Simulation summary

compound & symmetry & case & method & remark & result \\
\hline
O vacancy occupied by a single H atom in amorphous In-Ga-Zn-O (In:Ga:Zn = 2:1:3) & - & mean over sites, Fermi level at the conduction band minimum, against ½O2 and ½H2 & DD-PBE0 & a learned potential made the glass; not checked against measurements; some of its traps are shallow in r2SCAN, and may ionise in a larger cell & ΔE$_f$ (charge -1) 4.17 eV \\
In-doped wurtzite Al$_{0.83}$Sc$_{0.17}$N with In on 2.08% of cation sites & - & stress-free, one quasi-random Al39Sc8InN48 cell & LDA & the same calculation in r2SCAN+rVV10 missed its lab check & thickness-extensional coupling factor squared, k_t² 13.4 % \\
Al(CH$_3$) on Al/Rh-terminated RhAl(110) & - & - & optB88-vdW//rev-vdW-DF2 & the same calculation in rev-vdW-DF2 missed its lab check & formation energy (reference species: Al(s), CH$_4$(g), H$_2$(g)) -1.03 eV \\
one Ir atom on free-standing monolayer 1H-TaS2 with one S vacancy in the upper face & - & - & r2SCAN+rVV10 on rev-vdW-DF2 geometries & this method missed its lab check; noisy, as this method makes the sheet falsely magnetic & binding energy at the most stable site, relative to the free atom (positive = bound) 6.66 eV; energy at the penetration transition state, referenced to the free atom -4.11 eV; energy at the most stable site relative to an adatom on the pristine sheet -1.51 eV; ΔE$_{TS}$ for passing through the sheet (ref. adatom on pristine sheet) 1.04 eV \\
antipolar orthorhombic (Pbca) Hf0.5Zr0.5O2 with Ca on 3.12% of the cation sites and compensating vacancies on 1.56% of the O sites & - & clamped to the polar phase's (001) plane at +1% biaxial strain, in its own lowest orientation, one quasi-random Zr16Hf15CaO63 cell & r2SCAN+rVV10 & not checked against measurements & shortest lattice parameter of the pseudocubic cell 4.988 angstrom; median of the three pseudocubic lattice parameters 5.095 angstrom; longest pseudocubic lattice parameter 5.306 angstrom \\
Al(CH$_3$)$_2$Cl* dissociation to Al(CH$_3$)Cl* and CH$_3$* on Al–Ni-terminated NiAl(110) with an adlayer of 12.8 Al atoms nm⁻² & - & 0.94 nm² cell & harmonic transition-state theory on rev-vdW-DF2 & this method missed its lab check on clean surfaces' barriers; may be too fast, as any rise to the separated fragments isn't counted & log₁₀ of the forward rate constant k$_f$ (s⁻¹) at 200 °C 11.0; log₁₀ of the forward rate constant k$_f$ (s⁻¹) at 300 °C 11.2; log₁₀ of the forward rate constant k$_f$ (s⁻¹) at 400 °C 11.4; log10 γ at 300 °C, γ = reaction probability per gas-surface collision 0.0 \\
amorphous Ga-Zn mixed oxide with a molar Ga-to-Zn ratio of 2:1 & - & O atom (bonded to 3 Ga at 1.88 to 1.94 Å), defect-free, quenched sample 2 & r2SCAN with semicore states & such values missed their lab check; a learned potential made the glass & ¹⁷O quadrupole coupling constant (C_Q) 6.01 MHz \\
Mo2GaC MAX phase & P63/mmc & r2SCAN structure & r²SCAN & - & average Fermi velocity 5.20 ×10⁵ m/s \\
one Kr atom on free-standing monolayer h-BN with a ten-atom hole (two fused rings) whose 8 rim atoms each carry one H & - & the relaxed defect's two sides differ, and one is called the upper, at the transition state for passing through & r2SCAN+rVV10 & - & maximum displacement magnitude u$_{max}$ among sheet atoms 1.43 angstrom; host-sheet strain energy E$_{strain}$ 0.27 eV; total magnetic moment μ$_{tot}$ (spin contribution) 0.00 μB \\
amorphous In-Ga-Zn-O (In:Ga:Zn = 2:2:1) & - & Ga atom (neighbours O at 1.88, 1.91, 1.97 and 2.00 Å; H at 1.75 Å; nearest metal Zn at 2.71 Å; 1.75 Å from the defect) at interstitial H (charge -1; as H on metal; nearest metals Ga at 1.8 Å, Zn at 1.9 Å, In at 2.0 Å, Ga at 3.3 Å and Zn at 3.7 Å) & r2SCAN ΔSCF & not checked against measurements; a learned potential made the glass; usually not the lowest form at this charge; without the cell's charged background, about 0.2 eV higher per unit of positive charge & E$_B$(Ga 2p) − ⟨E$_B$(Ga 2p, defect-free film)⟩ 0.27 eV \\
bare Cu(111) surface & - & pyridine adsorbed, 0.88 nm² cell & transition-state theory on rev-vdW-DF2//r2SCAN+rVV10 & this method missed its lab check on desorption & Arrhenius activation energy E$_a$,des for desorption of the intact molecule, T = 250 °C 0.67 eV; log10 k$_{des}$ (k$_{des}$ in s⁻¹) for desorption of the intact molecule at 150 °C 8.5; log10 k$_{des}$ (k$_{des}$ in s⁻¹) for desorption of the intact molecule at 250 °C 10.0; log10 k$_{des}$ (k$_{des}$ in s⁻¹) for desorption of the intact molecule at 350 °C 11.0; log10 k$_{des}$ (k$_{des}$ in s⁻¹) for desorption of the intact molecule at 450 °C 11.7 \\
InGaZnO4 & P2/m & vacancy of O, with its cations ordered, on the O site with 3 In + 1 Zn neighbours at a mean 2.12 Å, net spin 1 μB at charge +1 and 0 μB at charge 0, in a metastable form at charge 0 & HISS & one charge is never the lowest (negative U); such values missed their lab check & Franck–Condon relaxation energy in charge state +1 after a vertical transition from charge state 0 1.35 eV; Franck–Condon relaxation energy in charge state 0 after a vertical transition from charge state +1 1.01 eV \\
180° domain wall on the (11$\bar{2}$0) plane in wurtzite AlN & - & the armchair inversion boundary, at -4% biaxial strain across the polar axis & HSE06 on r2SCAN+rVV10 geometries & not checked against measurements; small changes of the gap are unreliable & calculated band gap E$_g$ (of a single domain, on the supercell's k-mesh) 6.05 eV; calculated band gap E$_g$ (with the walls, on the supercell's k-mesh) 6.18 eV; valence band maximum referenced to the monodomain VBM -0.06 eV; conduction band edge energy referenced to the single-domain conduction band edge 0.06 eV \\
one H2 molecule on free-standing graphene with a divacancy & - & dissociated and chemisorbed & r2SCAN+rVV10 & bonds of the sheet break open; one such state, which may not be the lowest & total magnetic moment μ$_{tot}$ (spin contribution) 0.00 μB \\
dried a-SiO$_2$ slab with a free OH coverage of 1.4 nm⁻² and strained Si exposed at the surface & - & Hf atom (bonded to 4 N, and to O of the surface) of intact adsorbed Hf(NEtMe)4, coverage 0.69 per nm² & PBEsol ΔSCF on r2SCAN+rVV10 geometries & its lab check passed, but had no case like this; one small patch, and a learned potential made the glass; the surface is metastable, as it has a lower form; its calibration, in a metal, may not carry over; at best metastable, as a reacted form is lower; less sure for a transition metal in a compound & Hf 4f7/2 binding energy (referenced to the vacuum level of the adsorbate-free surface, calibrated to one measured line) 21.22 eV \\
amorphous In-Ga oxide (In:Ga = 1:1) & - & In atom (neighbours O at 2.05, 2.05, 2.10, 2.19 and 2.58 Å; nearest metal Ga at 3.18 Å; 4.23 Å from the defect) at an O vacancy (charge +1; the missing O was bonded to 3 In and 1 Ga; nearest metals In at 1.9 Å, In at 2.1 Å, Ga at 2.4 Å, In at 2.6 Å and In at 3.8 Å) & r²SCAN & not checked against measurements; a learned potential made the glass; this method's Ga and In couplings were 30 to 70% too small in two measured radicals; the isotropic part lacks core polarization; this form is never the stable one in HSE06 & isotropic ¹¹⁵In HFCC 96.0 MHz; principal ¹¹⁵In hyperfine coupling constant of least magnitude 91.0 MHz; middle eigenvalue of the In-115 hyperfine matrix (ordered by magnitude) 91.0 MHz; ¹¹⁵In A-tensor principal value (largest by absolute value) 106 MHz \\
HF-treated amorphous Al$_2$O$_3$ (bare before treatment, 0.9 HF/nm² adsorbed) & - & 1.11 nm² cell & r2SCAN+rVV10 & a rebuilt layer, which a real surface needn't reach; one patch of a glass that a learned potential made & valence-band maximum (VBM) of the upper half-slab on the absolute vacuum scale -7.44 eV; LUMO level of the upper half of the slab relative to vacuum -3.02 eV \\
amorphous Si3N4 with 4.3 NH2 and 4.3 NH per nm² & - & reaction [C2H3O2]* + Hf(OtBu)4 → OtBu* + [C2H3O2]Hf(OtBu)3 (Hf(OtBu)4 = tetrakis(tert-butoxo)hafnium) at a full inhibitor layer of acetic acid (bound by AcOH + NH2* → C2H3O2* + NH3; 4.3 per nm²), less one molecule per cell,, 1.16 nm² cell & optB88-vdW//r2SCAN+rVV10 & not checked against measurements; an unconfirmed saddle; crowded by its periodic images; its edge-sharing tetrahedra may be unusually reactive; one patch of a glass that a learned potential made; the slab has a lower form & reaction barrier from the adsorbed state 3.16 eV \\
TiN(111), with a full layer of O in the places of the next N, after adsorbing 6.5 Cl per nm² & - & reaction Cl(g) → Cl(surface), 0.93 nm² cell & rev-vdW-DF2//r2SCAN+rVV10 & not checked against measurements; a rebuilt layer, which a real surface needn't reach & ΔE$_r$ averaged over coverage from 0 to this value -2.89 eV \\
a 5-layer stack of WS2 in AbA BcB CbC AcA CaC stacking & - & sites lettered from the bottom, anions in capitals & r2SCAN+rVV10 & not checked against measurements & energy of the valence band top at the Gamma point measured from the vacuum level above -5.287 eV; fraction of the VBM probability density in layer 1 from the bottom 6 %; fraction of the VBM probability density in layer 2 from the bottom 31 %; fraction of the VBM probability density in layer 3 from the bottom 40 %; fraction of the VBM probability density in layer 4 from the bottom 20 %; fraction of the VBM probability density in layer 5 from the bottom 3 % \\
amorphous In-Ga-Zn-O (In:Ga:Zn = 1:3:2) & - & Ga atom (bonded to 4 O; 3.91 Å from the defect) at interstitial H (charge -1; as a hydroxyl; nearest metals Zn at 2.5 Å, In at 2.7 Å, Ga at 2.8 Å, In at 2.8 Å and In at 3.0 Å) & LAK on r2SCAN geometries & such values missed their lab check; a learned potential made the glass; metals trap two of the electrons, and in HSE06 such forms are almost never as stable as charge +1; includes a lasting rearrangement of the glass & ⁷¹Ga quadrupole coupling C_Q (eQV_zz/h) 26.3 MHz \\
amorphous In-Zn mixed oxide with a molar In-to-Zn ratio of 1:3 & - & O atom (neighbours Zn at 1.97 Å (which has 4 O), Zn at 1.99 Å (4 O), Zn at 1.99 Å (4 O), In at 2.16 Å (5 O)), defect-free, quenched sample 1 & LAK ΔSCF on r2SCAN geometries & not checked against measurements; a learned potential made the glass & E$_B$(O 1s) − ⟨E$_B$(O 1s, defect-free film)⟩ 0.50 eV \\
OSG network (SiCOH) of composition Si$_{27}$C$_{18}$O$_{45}$H$_{54}$ with 1.5 silicon atoms per CH3 group & - & reaction Si-O + H2S → Si-SH + H-O of one molecule with one Si-O bond, at one 1.63 Å bond picked for a low transition state, with the attacked Si bonded to 4 O, and the leaving O to 2 Si at an angle of 126° to the bond & r2SCAN+rVV10 & this method missed its lab check on reaction energies; the glass is a bond-switching model & Δ$_r$G at 25 °C and gas partial pressures of 1 bar each 0.74 eV; Δ$_r$G at 400 °C and gas partial pressures of 1 bar each 1.31 eV; Δ$_r$G at 900 °C and gas partial pressures of 1 bar each 2.02 eV \\
surface decomposition of AlCl3I* to AlCl2I* + Cl* on the Al termination of θ-CuAl2(001) & - & - & harmonic transition-state theory on optB88-vdW//rev-vdW-DF2 & the same calculation in rev-vdW-DF2 missed its lab check on barriers & log₁₀ of the forward rate constant k$_f$ (s⁻¹) at 200 °C 10.5; log₁₀ of the forward rate constant k$_f$ (s⁻¹) at 300 °C 10.9; log₁₀ of the forward rate constant k$_f$ (s⁻¹) at 400 °C 11.2; log₁₀(k_−1/s⁻¹), reverse step, per site with θ = 1 for each reacting adsorbate, T = 300 °C 8.7 \\
self-trapped holes (a peroxide at charge +2) in amorphous In-Ga-Zn oxide (In:Ga:Zn = 5:1:6) & - & charge +2, as a peroxide ion, with O bonded to Zn at 1.91 Å, Zn at 2.06 Å, Zn at 2.36 Å, and O bonded to Ga at 1.92 Å, In at 2.42 Å & r²SCAN & a learned potential made the glass; the holes would rather be in the valence band & d(O–O) 1.493 angstrom; highest harmonic vibrational frequency of the defect atoms (host fixed) 850 cm⁻¹; average Bader effective charge of the O in question -0.71 e \\
gas-phase reaction RuO4 + Si(NH2)4 → RuO3(NHSi(NH2)3)(OH) & - & second reactant: a molecular model of an amino group; surface modeled: silicon nitride & ωB97X-D3(BJ) & a species has a lower, rearranged form & product H-N distance for the bond that was broken 3.07 angstrom; product Mayer bond order for the broken hydrogen–nitrogen bond 0.00; length of the newly formed Ru–N bond in the product 1.89 angstrom; MBO(Ru–N) for the new bond in the product 1.07; length of the newly formed H–O bond in the product 0.97 angstrom; MBO(H–O) for the new bond in the product 0.95 \\
electron-induced cleavage of a free TaCl$_4$(NH$_2$) molecule into neutral TaCl$_4$, the NH$_2$⁺ fragment ion and 2 outgoing electrons & - & - & ωB97M-V//ωB97X-D3(BJ) & not checked against measurements & thermochemical threshold E$_{th}$(0 K) 14.68 eV \\
gas-phase reaction Zr(NMe2)(OH)3 → Zr(OH)3 + NMe2 & - & - & a collision-limit estimate on r2SCAN-D4//PBE0-D3(BJ) & not checked against measurements & log₁₀ of the upper-bound high-pressure-limit rate coefficient in s⁻¹ at 200 °C -18.0; log₁₀ of the upper-bound high-pressure-limit rate coefficient in s⁻¹ at 300 °C -11.6; log₁₀ of the upper-bound high-pressure-limit rate coefficient in s⁻¹ at 400 °C -7.2 \\
hcp Ru & P6$_3$/mmc & vacancy-assisted diffusion of substitutional Cu on Ru sites, path: the lowest for long-range travel & r²SCAN & the same calculation in PBEsol missed its lab check & lowest principal component of the activation elastic dipole tensor, transition state minus the orientation average of the ground state (positive if the crystal expands) -0.9 eV; middle principal value of the elastic dipole difference between the transition state and the orientational average of the ground state, positive for expansion 0.0 eV; ΔP$_{max}$, largest principal elastic dipole of the transition state after subtracting the orientation-averaged ground-state dipole (positive for dilatation of the crystal) 11.6 eV \\
the transition state for diffusion of H into the Si-terminated Mo3Si(110) surface & - & 1.5 H atoms/nm², between its most stable site up to 2.15 Å deep and that 2.15 to 4.3 Å deep & rev-vdW-DF2 & - & H height above the topmost atoms of the clean surface -3.75 angstrom; shortest d(H–Si) 1.73 angstrom; shortest d(H–Mo) 1.77 angstrom; QTAIM charge of H -0.55 e \\
the gas-phase reaction Si(NHEt)(OMe)3 → Si(NH2)(OMe)3 + C2H4 & - & - & ωB97M-V//PBE0-D3(BJ) & not checked against measurements & reaction enthalpy at 298 K 67.3 kJ/mol; ΔG$_r$ at 298 K and 1 bar 18 kJ/mol; ΔG$_r$ at 500 K and 1 bar -18 kJ/mol; ΔG$_r$ at 700 K and 1 bar -54 kJ/mol \\
Ir(CH$_3$C(O)CC(CH$_3$)O)* → Ir* + CH$_3$C(O)CC(CH$_3$)O* on Ir(111) & - & - & rev-vdW-DF2 & - & r(Ir···O) of the scissile bond in the transition structure 2.68 angstrom; imaginary frequency of the transition state (magnitude, rigid slab) 91 cm⁻¹; net adsorbate charge at the transition state from Bader analysis -0.50 e; ZPE correction to the forward barrier -0.02 eV \\